Relaxed structures from a DFT study of interstitial C at the coincidence interface of tetragonal MoSi2(110) with O-terminated α-quartz SiO2(0001)

They can include metastable forms and reference structures, such as a clean host or a free molecule. Learned potentials proposed many of the starting structures, and made any amorphous part.

A slab (Mo47O84Si129, net moment 1.7 μB), relaxed in r2SCAN with the first 48 atoms held:
260
Lattice="13.5521 0 0 6.7438 11.755 0 0 0 35.76" pbc="T T F"
Si 11.735 5.017 15.068
Si 16.52 6.663 15.313
Si 7.005 3.799 15.428
Si 12.997 10.16 15.391
Si 10.858 0.272 15.528
Si 2.146 1.629 15.549
O 11.549 3.495 15.582
Si 7.978 8.313 15.636
O 16.354 5.294 16.173
O 13.618 8.91 16.209
O 2.365 0.235 16.319
O 11.591 6.006 16.345
O 16.378 7.924 16.29
O 7.434 2.557 16.372
O 6.739 5.064 16.422
O 17.234 10.795 16.534
O 12.468 11.173 16.567
O 11.331 1.356 16.683
O 1.94 2.75 16.739
O 8.478 7.139 16.692
O 7.2 9.367 16.652
Si 11.523 3.014 17.177
Si 16.282 5.297 17.862
Si 13.972 9.064 17.891
Si 16.12 10.508 17.946
Si 11.7 5.409 17.984
Si 7.162 2.565 18.054
Si 7.144 5.148 18.103
Si 9.457 6.569 18.131
Si 7.121 10.484 18.069
Si 11.685 10.558 18.084
Mo 9.457 11.721 18.245
Si 2.705 2.8 18.276
Mo 13.926 4.008 18.313
Mo 7.139 7.89 18.349
Mo 16.287 7.909 18.286
Mo 18.447 11.67 18.331
Mo 7.171 0.005 18.384
Mo 4.936 3.928 18.43
Mo 9.439 3.941 18.351
Si 13.987 6.564 18.393
Mo 11.673 7.933 18.424
Si 9.317 1.348 18.528
Si 4.974 1.372 18.454
Si 4.962 6.47 18.463
Si 9.544 9.224 18.472
Si 18.451 9.164 18.571
Si 13.327 1.708 18.715
O 4.022 2.933 6.503
O 4.987 1.677 6.692
O 5.432 7.734 6.85
O 13.78 0.62 6.863
O 8.917 5.306 6.887
O 11.012 8.505 6.964
O 15.117 11.373 7.11
O 15.072 5.355 7.185
O 7.629 11.166 7.711
Si 4.437 2.474 7.997
O 8.364 6.2 8.113
O 17.597 9.542 8.065
O 11.454 7.613 8.233
O 15.634 4.369 8.329
Si 5.095 8.261 8.332
Si 9.087 4.774 8.405
O 16.237 9.174 8.429
Si 13.547 0.544 8.461
Si 10.581 8.973 8.452
Si 15.378 10.634 8.485
Si 14.603 5.572 8.722
O 5.471 3.338 8.869
O 3.419 1.7 8.968
O 8.165 3.582 8.971
O 9.079 8.886 8.961
O 12.122 0.209 9.079
O 10.519 4.704 9.11
O 6.398 8.834 9.106
O 13.124 5.206 9.182
O 11.347 10.194 9.183
O 4.348 7.208 9.313
O 14.044 10.124 9.266
O 14.309 1.576 9.435
O 16.228 11.609 9.482
O 15.198 6.768 9.617
Si 6.769 3.547 9.799
Si 7.784 8.754 9.907
Si 11.77 5.091 10.046
Si 2.24 1.772 10.06
Si 12.689 10.22 10.106
Si 10.925 0.047 10.151
Si 16.658 7.013 10.311
O 6.631 4.962 10.566
O 7.831 7.366 10.738
O 2.296 3.213 10.773
O 11.478 6.483 10.824
O 6.847 2.33 10.853
O 7.87 10.004 10.941
O 10.854 1.419 10.997
O 12.667 11.583 10.985
O 2.452 0.582 11.144
O 11.97 3.878 11.107
O 3.41 5.648 11.139
O 12.581 8.938 11.089
O 17.999 10.539 11.13
O 16.55 8.273 11.331
Si 7.288 6.073 11.529
Si 6.5 1.087 11.809
Si 2.721 4.362 11.815
Si 12.042 7.62 11.83
Si 11.324 2.638 11.919
Si 8.501 11.106 11.929
Si 17.298 9.47 12.123
O 8.596 5.426 12.243
O 14.883 4.82 12.505
O 7.884 0.678 12.56
O 6.135 6.495 12.578
O 13.294 7.009 12.64
O 10.002 3.183 12.69
O 3.802 3.748 12.838
O 10.806 8.068 12.797
O 7.252 11.657 12.805
O 5.365 1.554 12.88
O 12.453 2.072 12.941
O 9.651 10.466 12.88
O 16.199 10.277 13.008
O 18.446 8.816 13.077
Si 9.337 4.506 13.334
Si 14.188 5.936 13.438
Si 15.33 11.477 13.646
Si 13.249 0.924 13.744
Si 4.57 2.666 13.743
Si 5.539 7.47 13.714
Si 10.366 9.304 13.742
O 10.549 5.351 14.017
O 15.357 6.735 14.197
O 8.23 4.089 14.431
O 13.206 5.15 14.447
O 11.713 9.812 14.478
O 14.146 10.862 14.539
O 12.171 0.048 14.615
O 9.581 0.607 14.608
O 4.424 6.691 14.581
O 6.829 7.838 14.639
O 14.325 1.654 14.709
O 3.458 1.943 14.671
O 5.637 3.469 14.653
O 9.278 8.839 14.868
Mo 1.571 1.972 20.502
Si 8.338 3.291 20.512
Si 12.818 3.396 20.535
Si 6.065 4.569 20.543
Si 10.572 4.593 20.461
Si 15.079 4.616 20.513
Si 10.585 7.22 20.547
Si 15.122 7.232 20.53
Si 8.28 8.502 20.55
Si 12.826 8.544 20.52
Si 8.32 11.124 20.504
Si 12.833 11.11 20.513
Si 17.314 11.125 20.492
Si 8.296 0.643 20.615
Si 3.798 0.653 20.558
Mo 6.054 1.977 20.625
Mo 10.6 1.966 20.595
Si 3.814 3.317 20.578
Mo 3.804 5.92 20.627
Mo 8.318 5.918 20.551
Mo 12.839 5.932 20.572
Si 6.076 7.206 20.592
Si 17.303 8.509 20.629
Mo 6.067 9.815 20.626
Mo 10.552 9.834 20.639
Mo 15.09 9.816 20.613
Si 12.844 0.561 20.667
Mo 2.677 0.04 22.837
Mo 11.725 0.032 22.818
Si 4.949 1.334 22.811
Si 9.478 1.345 22.8
Si 14.003 1.359 22.806
Si 2.668 2.64 22.821
Si 7.188 2.634 22.836
Si 11.714 2.652 22.837
Mo 4.931 3.942 22.844
Mo 9.452 3.948 22.813
Mo 13.973 3.941 22.808
Si 7.199 5.257 22.796
Si 11.715 5.255 22.806
Si 9.425 6.546 22.78
Si 4.917 6.553 22.832
Si 13.949 6.554 22.788
Mo 11.701 7.859 22.832
Si 9.441 9.17 22.824
Si 13.96 9.176 22.791
Si 18.485 9.17 22.843
Si 11.701 10.475 22.847
Si 16.19 10.462 22.794
Mo 7.201 0.032 22.851
Si 16.225 5.253 22.854
Mo 7.182 7.859 22.859
Mo 16.219 7.861 22.861
Si 7.179 10.462 22.868
Si 12.883 0.711 25.002
Si 15.108 7.229 25.049
Si 17.343 11.13 24.981
Si 3.791 0.65 25.081
Si 8.322 0.698 25.102
Mo 1.556 2 25.076
Mo 6.053 1.984 25.107
Mo 10.586 2.022 25.067
Si 8.326 3.31 25.073
Si 6.025 4.575 25.076
Si 10.556 4.587 25.063
Si 15.078 4.589 25.137
Mo 3.802 5.894 25.099
Mo 8.31 5.897 25.074
Mo 12.84 5.899 25.086
Si 10.599 7.212 25.056
Si 8.293 8.501 25.147
Si 12.826 8.505 25.101
Mo 6.051 9.821 25.08
Mo 10.577 9.799 25.078
Mo 15.073 9.834 25.069
Si 8.297 11.11 25.107
Si 12.836 11.135 25.146
Si 3.804 3.295 25.151
Si 12.825 3.279 25.233
Si 6.066 7.233 25.162
Si 17.371 8.534 25.157
Mo 11.729 0.087 27.107
Si 7.056 5.236 27.226
Si 9.479 6.604 27.214
Si 16.251 10.652 27.156
Mo 9.393 11.699 27.23
Mo 7.242 0.064 27.326
Si 4.901 1.189 27.346
Si 7.209 2.661 27.288
Mo 9.403 4.018 27.327
Si 11.672 5.084 27.25
Si 14.034 6.63 27.262
Mo 11.742 7.779 27.32
Mo 16.176 7.976 27.254
Si 13.985 1.341 27.355
Si 9.477 1.449 27.364
Si 2.649 2.42 27.371
Mo 4.897 3.886 27.385
Mo 13.962 3.981 27.405
Si 16.268 5.483 27.36
Si 4.861 6.801 27.396
Mo 7.225 7.771 27.391
Si 9.501 9.157 27.357
Si 13.982 9.237 27.391
Si 7.116 10.348 27.433
Si 11.653 10.39 27.377
Mo 11.713 2.471 28.038
Mo 18.316 9.619 28.305
Si 2.674 3.959 29.066
Si 8.37 5.758 29.096
Si 12.696 6.072 29.126
Si 6.013 2.088 29.198
Si 15.672 9.649 29.185
Si 11.522 0.133 29.53

A slab (CMo47O84Si129, net moment 1.7 μB), relaxed in r2SCAN with the first 48 atoms held:
261
Lattice="13.5521 0 0 6.7438 11.755 0 0 0 35.76" pbc="T T F"
Si 11.735 5.017 15.068
Si 16.52 6.663 15.313
Si 7.005 3.799 15.428
Si 12.997 10.16 15.391
Si 10.858 0.272 15.528
Si 2.146 1.629 15.549
O 11.549 3.495 15.582
Si 7.978 8.313 15.636
O 16.354 5.294 16.173
O 13.618 8.91 16.209
O 2.365 0.235 16.319
O 11.591 6.006 16.345
O 16.378 7.924 16.29
O 7.434 2.557 16.372
O 6.739 5.064 16.422
O 17.234 10.795 16.534
O 12.468 11.173 16.567
O 11.331 1.356 16.683
O 1.94 2.75 16.739
O 8.478 7.139 16.692
O 7.2 9.367 16.652
Si 11.523 3.014 17.177
Si 16.282 5.297 17.862
Si 13.972 9.064 17.891
Si 16.12 10.508 17.946
Si 11.7 5.409 17.984
Si 7.162 2.565 18.054
Si 7.144 5.148 18.103
Si 9.457 6.569 18.131
Si 7.121 10.484 18.069
Si 11.685 10.558 18.084
Mo 9.457 11.721 18.245
Si 2.705 2.8 18.276
Mo 13.926 4.008 18.313
Mo 7.139 7.89 18.349
Mo 16.287 7.909 18.286
Mo 18.447 11.67 18.331
Mo 7.171 0.005 18.384
Mo 4.936 3.928 18.43
Mo 9.439 3.941 18.351
Si 13.987 6.564 18.393
Mo 11.673 7.933 18.424
Si 9.317 1.348 18.528
Si 4.974 1.372 18.454
Si 4.962 6.47 18.463
Si 9.544 9.224 18.472
Si 18.451 9.164 18.571
Si 13.327 1.708 18.715
O 4.02 2.938 6.502
O 4.986 1.682 6.691
O 13.778 0.624 6.863
O 8.92 5.31 6.886
O 5.432 7.738 6.85
O 11.013 8.503 6.966
O 15.115 11.375 7.11
O 15.073 5.353 7.187
O 7.627 11.17 7.711
Si 4.434 2.478 7.996
O 8.367 6.204 8.112
O 17.595 9.544 8.065
O 11.451 7.613 8.238
O 15.633 4.368 8.332
Si 5.094 8.264 8.332
Si 9.087 4.777 8.403
O 16.236 9.176 8.43
Si 13.546 0.547 8.461
Si 10.579 8.975 8.452
Si 15.377 10.636 8.485
Si 14.602 5.572 8.723
O 5.467 3.343 8.87
O 3.417 1.701 8.966
O 8.162 3.586 8.966
O 9.076 8.892 8.96
O 12.12 0.212 9.08
O 10.516 4.704 9.111
O 6.396 8.837 9.108
O 13.122 5.208 9.181
O 11.346 10.195 9.183
O 4.347 7.209 9.312
O 14.043 10.126 9.267
O 14.308 1.578 9.436
O 16.227 11.611 9.482
O 15.197 6.769 9.618
Si 6.767 3.547 9.796
Si 7.783 8.754 9.907
Si 11.769 5.091 10.047
Si 2.24 1.773 10.06
Si 12.688 10.22 10.107
Si 10.924 0.047 10.151
Si 16.658 7.014 10.311
O 6.63 4.958 10.571
O 7.831 7.362 10.731
O 6.848 2.325 10.844
O 2.3 3.212 10.775
O 11.477 6.481 10.827
O 7.87 10 10.947
O 10.852 1.418 10.999
O 12.665 11.581 10.989
O 2.45 0.58 11.141
O 11.972 3.877 11.105
O 3.41 5.648 11.139
O 12.58 8.936 11.087
O 17.999 10.539 11.128
O 16.549 8.274 11.332
Si 7.288 6.073 11.529
Si 6.498 1.088 11.808
Si 2.72 4.364 11.816
Si 12.04 7.62 11.831
Si 11.323 2.638 11.919
Si 8.5 11.106 11.93
Si 17.297 9.471 12.123
O 8.595 5.43 12.245
O 14.879 4.824 12.5
O 7.881 0.682 12.562
O 6.134 6.5 12.576
O 13.292 7.012 12.644
O 10.002 3.185 12.688
O 3.797 3.754 12.845
O 10.804 8.07 12.796
O 7.251 11.658 12.805
O 5.362 1.56 12.874
O 12.452 2.072 12.941
O 9.652 10.47 12.882
O 16.197 10.28 13.005
O 18.443 8.818 13.079
Si 9.337 4.507 13.334
Si 14.186 5.938 13.437
Si 15.329 11.479 13.646
Si 13.248 0.924 13.744
Si 4.568 2.669 13.743
Si 5.538 7.472 13.714
Si 10.365 9.305 13.742
O 10.549 5.352 14.017
O 15.357 6.734 14.196
O 8.23 4.089 14.431
O 13.206 5.15 14.447
O 11.714 9.811 14.478
O 14.146 10.862 14.54
O 12.171 0.048 14.615
O 9.581 0.608 14.608
O 4.424 6.691 14.581
O 6.829 7.839 14.638
O 14.325 1.654 14.709
O 3.458 1.942 14.671
O 5.636 3.469 14.653
O 9.278 8.84 14.868
Mo 1.569 1.972 20.507
Si 8.338 3.292 20.512
Si 12.816 3.397 20.531
Si 6.065 4.568 20.545
Si 10.571 4.593 20.459
Si 15.079 4.617 20.508
Si 10.583 7.22 20.541
Si 15.124 7.235 20.53
Si 8.278 8.501 20.546
Si 12.827 8.546 20.518
Si 8.318 11.126 20.504
Si 12.835 11.111 20.513
Si 17.316 11.125 20.492
Si 8.296 0.643 20.615
Si 3.798 0.656 20.556
Mo 6.053 1.977 20.628
Mo 10.601 1.964 20.598
Si 3.816 3.317 20.578
Mo 3.804 5.921 20.626
Mo 8.317 5.918 20.554
Mo 12.839 5.934 20.572
Si 6.075 7.206 20.59
Si 17.304 8.51 20.634
Mo 6.062 9.816 20.631
Mo 10.552 9.837 20.638
Mo 15.092 9.818 20.616
Si 12.841 0.564 20.671
Mo 2.674 0.044 22.839
Mo 11.729 0.027 22.835
Si 4.951 1.336 22.814
Si 9.478 1.344 22.797
Si 13.997 1.358 22.814
Si 2.668 2.643 22.819
Si 7.19 2.632 22.839
Si 11.713 2.651 22.834
Mo 9.453 3.943 22.813
Mo 13.973 3.943 22.805
Si 7.198 5.257 22.804
Si 11.713 5.26 22.8
Si 16.225 5.256 22.846
Si 9.423 6.546 22.778
Si 4.913 6.551 22.829
Si 13.953 6.561 22.782
Mo 11.696 7.863 22.824
Si 9.439 9.172 22.814
Si 13.964 9.179 22.788
Si 11.7 10.479 22.84
Si 16.197 10.463 22.797
Mo 7.204 0.031 22.859
Mo 4.932 3.942 22.851
Mo 7.176 7.866 22.859
Mo 16.221 7.862 22.869
Si 18.484 9.169 22.862
Si 7.178 10.461 22.856
Si 12.867 0.716 25.047
Si 17.351 11.142 25.011
Si 3.793 0.657 25.082
Si 8.327 0.689 25.117
Mo 1.557 2.001 25.077
Mo 6.063 1.976 25.12
Mo 10.596 2.018 25.077
Si 8.323 3.31 25.075
Si 6.036 4.577 25.091
Si 10.558 4.591 25.053
Si 15.082 4.598 25.102
Mo 3.786 5.899 25.1
Mo 8.307 5.902 25.073
Mo 12.85 5.907 25.067
Si 6.042 7.214 25.138
Si 10.579 7.216 25.061
Si 15.109 7.237 25.075
Si 8.305 8.499 25.109
Si 12.808 8.504 25.057
Mo 6.037 9.826 25.136
Mo 10.565 9.812 25.063
Mo 15.07 9.832 25.077
Si 8.297 11.124 25.093
Si 12.833 11.135 25.147
Si 3.814 3.293 25.151
Si 12.821 3.293 25.198
Si 17.366 8.538 25.192
Mo 11.725 0.117 27.192
Si 11.65 5.211 27.221
Mo 11.722 7.805 27.244
Si 16.282 10.608 27.161
Mo 9.388 11.712 27.23
Si 7.242 2.647 27.322
Mo 9.456 3.99 27.274
Si 7.112 5.205 27.274
Si 9.496 6.594 27.31
Si 13.966 6.614 27.307
Mo 7.168 7.794 27.308
Mo 16.185 8.014 27.346
Si 9.489 9.123 27.34
Si 13.879 9.21 27.273
Mo 7.262 0.018 27.362
Si 4.926 1.156 27.358
Si 14.03 1.368 27.354
Si 9.528 1.455 27.367
Si 2.684 2.442 27.37
Mo 4.927 3.894 27.38
Mo 13.969 4 27.353
Si 16.237 5.471 27.374
Si 4.885 6.569 27.416
Si 11.612 10.378 27.372
Si 7.206 10.41 27.458
Mo 11.773 2.647 27.891
Mo 18.552 9.199 27.872
C 19.243 10.797 28.841
Si 2.67 3.951 29.092
Si 15.272 9.744 29.116
Si 5.944 2.152 29.206
Si 12.843 5.662 29.199
Si 8.296 5.877 29.162
Si 12.588 0.791 29.508

A slab (Mo47O84Si129, net moment 1.7 μB), relaxed in r2SCAN with the first 48 atoms held:
260
Lattice="13.5521 0 0 6.7438 11.755 0 0 0 35.76" pbc="T T F"
Si 11.735 5.017 15.068
Si 16.52 6.663 15.313
Si 7.005 3.799 15.428
Si 12.997 10.16 15.391
Si 10.858 0.272 15.528
Si 2.146 1.629 15.549
O 11.549 3.495 15.582
Si 7.978 8.313 15.636
O 16.354 5.294 16.173
O 13.618 8.91 16.209
O 2.365 0.235 16.319
O 11.591 6.006 16.345
O 16.378 7.924 16.29
O 7.434 2.557 16.372
O 6.739 5.064 16.422
O 17.234 10.795 16.534
O 12.468 11.173 16.567
O 11.331 1.356 16.683
O 1.94 2.75 16.739
O 8.478 7.139 16.692
O 7.2 9.367 16.652
Si 11.523 3.014 17.177
Si 16.282 5.297 17.862
Si 13.972 9.064 17.891
Si 16.12 10.508 17.946
Si 11.7 5.409 17.984
Si 7.162 2.565 18.054
Si 7.144 5.148 18.103
Si 9.457 6.569 18.131
Si 7.121 10.484 18.069
Si 11.685 10.558 18.084
Mo 9.457 11.721 18.245
Si 2.705 2.8 18.276
Mo 13.926 4.008 18.313
Mo 7.139 7.89 18.349
Mo 16.287 7.909 18.286
Mo 18.447 11.67 18.331
Mo 7.171 0.005 18.384
Mo 4.936 3.928 18.43
Mo 9.439 3.941 18.351
Si 13.987 6.564 18.393
Mo 11.673 7.933 18.424
Si 9.317 1.348 18.528
Si 4.974 1.372 18.454
Si 4.962 6.47 18.463
Si 9.544 9.224 18.472
Si 18.451 9.164 18.571
Si 13.327 1.708 18.715
O 4.026 2.936 6.504
O 4.991 1.679 6.696
O 5.432 7.739 6.85
O 13.782 0.619 6.866
O 8.922 5.307 6.886
O 11.012 8.509 6.966
O 15.123 11.379 7.11
O 15.072 5.356 7.187
O 7.628 11.165 7.717
Si 4.433 2.474 7.999
O 8.364 6.2 8.11
O 17.593 9.542 8.066
O 11.451 7.615 8.234
O 15.63 4.369 8.33
Si 5.091 8.262 8.332
Si 9.084 4.773 8.403
O 16.232 9.174 8.428
Si 13.544 0.543 8.463
Si 10.576 8.974 8.453
Si 15.376 10.635 8.485
Si 14.599 5.572 8.722
O 5.463 3.337 8.878
O 3.411 1.699 8.964
O 8.158 3.581 8.963
O 9.072 8.885 8.958
O 12.116 0.209 9.077
O 10.511 4.702 9.117
O 6.392 8.833 9.112
O 13.118 5.207 9.177
O 11.339 10.193 9.19
O 4.341 7.205 9.308
O 14.036 10.126 9.257
O 14.304 1.574 9.44
O 16.223 11.606 9.487
O 15.193 6.766 9.62
Si 6.767 3.547 9.799
Si 7.781 8.754 9.908
Si 11.767 5.092 10.047
Si 2.237 1.772 10.06
Si 12.686 10.221 10.106
Si 10.923 0.047 10.152
Si 16.655 7.013 10.31
O 6.633 4.963 10.565
O 7.83 7.367 10.74
O 2.296 3.213 10.772
O 11.478 6.486 10.823
O 6.851 2.332 10.855
O 7.869 10.005 10.941
O 10.854 1.421 10.995
O 12.668 11.585 10.983
O 2.452 0.583 11.145
O 11.972 3.881 11.108
O 3.408 5.648 11.14
O 12.585 8.939 11.09
O 17.999 10.541 11.131
O 16.55 8.274 11.329
Si 7.289 6.073 11.53
Si 6.501 1.087 11.809
Si 2.722 4.361 11.815
Si 12.044 7.62 11.83
Si 11.325 2.638 11.918
Si 8.501 11.106 11.929
Si 17.298 9.469 12.123
O 8.597 5.425 12.242
O 14.884 4.817 12.508
O 7.885 0.676 12.559
O 6.135 6.492 12.58
O 13.296 7.006 12.638
O 10.003 3.182 12.691
O 3.805 3.747 12.836
O 10.809 8.068 12.798
O 7.253 11.656 12.807
O 5.367 1.553 12.88
O 12.454 2.071 12.939
O 9.652 10.465 12.878
O 16.2 10.275 13.009
O 18.447 8.814 13.075
Si 9.338 4.505 13.334
Si 14.188 5.935 13.438
Si 15.331 11.476 13.646
Si 13.249 0.924 13.744
Si 4.57 2.666 13.742
Si 5.54 7.469 13.714
Si 10.366 9.303 13.742
O 10.548 5.351 14.017
O 15.357 6.735 14.197
O 8.229 4.089 14.43
O 13.206 5.15 14.447
O 11.713 9.813 14.478
O 14.146 10.861 14.539
O 12.171 0.048 14.614
O 9.581 0.607 14.608
O 4.424 6.691 14.582
O 6.829 7.838 14.638
O 14.324 1.653 14.71
O 3.457 1.943 14.669
O 5.636 3.468 14.654
O 9.279 8.839 14.868
Mo 1.567 1.972 20.507
Si 8.339 3.293 20.513
Si 12.814 3.396 20.532
Si 6.066 4.568 20.542
Si 10.572 4.593 20.46
Si 15.078 4.617 20.504
Si 10.584 7.22 20.542
Si 15.123 7.236 20.529
Si 8.278 8.502 20.544
Si 12.83 8.547 20.52
Si 8.316 11.128 20.502
Si 12.838 11.111 20.513
Si 17.317 11.126 20.5
Si 8.3 0.643 20.619
Si 3.798 0.655 20.554
Mo 6.056 1.976 20.627
Mo 10.6 1.963 20.603
Si 3.815 3.317 20.576
Mo 3.803 5.922 20.622
Mo 8.317 5.917 20.552
Mo 12.839 5.934 20.573
Si 6.075 7.207 20.586
Si 17.303 8.511 20.633
Mo 6.061 9.819 20.63
Mo 10.554 9.836 20.636
Mo 15.095 9.82 20.624
Si 12.837 0.567 20.679
Mo 2.675 0.042 22.83
Si 4.953 1.336 22.809
Si 9.483 1.346 22.813
Si 13.992 1.35 22.824
Si 2.668 2.64 22.81
Si 7.192 2.634 22.837
Si 11.709 2.649 22.841
Mo 4.932 3.943 22.842
Mo 9.456 3.945 22.814
Mo 13.967 3.941 22.804
Si 7.199 5.258 22.798
Si 11.711 5.26 22.808
Si 16.224 5.256 22.837
Si 9.425 6.546 22.775
Si 4.915 6.551 22.818
Si 13.951 6.562 22.784
Mo 11.699 7.863 22.823
Si 9.438 9.173 22.809
Si 13.968 9.18 22.801
Si 11.704 10.48 22.837
Si 16.201 10.467 22.812
Mo 7.21 0.031 22.867
Mo 11.726 0.03 22.855
Mo 7.176 7.866 22.851
Mo 16.218 7.863 22.869
Si 18.484 9.174 22.856
Si 7.176 10.462 22.85
Si 10.574 7.224 25.049
Si 3.796 0.657 25.066
Si 8.332 0.688 25.124
Si 12.851 0.708 25.104
Mo 1.565 1.985 25.062
Mo 6.062 1.98 25.107
Mo 10.599 2.008 25.112
Si 3.813 3.288 25.146
Si 8.328 3.318 25.067
Si 6.036 4.573 25.081
Si 10.565 4.583 25.072
Si 15.098 4.595 25.066
Mo 3.791 5.895 25.082
Mo 8.307 5.902 25.062
Mo 12.851 5.901 25.073
Si 6.043 7.202 25.127
Si 15.09 7.23 25.088
Si 8.299 8.5 25.099
Si 12.813 8.508 25.068
Si 17.357 8.525 25.148
Mo 6.03 9.812 25.133
Mo 10.564 9.818 25.051
Mo 15.08 9.832 25.102
Si 8.295 11.117 25.09
Si 12.835 11.143 25.147
Si 17.357 11.137 25.078
Si 12.842 3.284 25.167
Si 11.597 5.33 27.231
Mo 11.69 7.853 27.211
Mo 9.398 11.71 27.213
Mo 11.744 0.03 27.296
Mo 7.245 0.064 27.345
Si 4.907 1.172 27.333
Si 13.967 1.333 27.334
Si 7.234 2.67 27.276
Mo 9.401 4.038 27.281
Mo 14.042 3.961 27.3
Si 7.087 5.238 27.261
Si 16.183 5.472 27.313
Si 9.44 6.65 27.301
Mo 7.137 7.819 27.289
Mo 16.187 8.002 27.31
Si 9.452 9.158 27.321
Si 13.861 9.241 27.309
Si 16.243 10.639 27.265
Si 9.529 1.473 27.394
Si 2.639 2.413 27.372
Mo 4.909 3.884 27.381
Si 4.864 6.546 27.425
Si 13.874 6.537 27.433
Si 11.61 10.404 27.36
Si 7.148 10.428 27.459
Mo 18.463 9.16 27.64
Mo 11.772 2.825 27.915
Si 2.726 3.971 29.047
Si 5.982 2.129 29.169
Si 8.336 5.78 29.162
Si 15.328 9.583 29.178
Si 12.792 4.998 29.271
Si 11.116 1.149 29.457
